HSE06 predicts that a Si_Zn-Ag_Zn pair in zinc oxide (ZnO) (charge +2, spin 1/2, about C1 symmetry, nucleus: Zn with 4 O at 1.94 to 2.13 Å, 3.39 Å from the atom with the most spin) (remark: the isotropic part lacks core polarization) has a smallest-magnitude principal value of the ⁶⁷Zn hyperfine tensor of -6.29 MHz, a ⁶⁷Zn HFC tensor eigenvalue of intermediate magnitude of -7.51 MHz and a ⁶⁷Zn A-tensor principal value (largest by magnitude) of -9.61 MHz.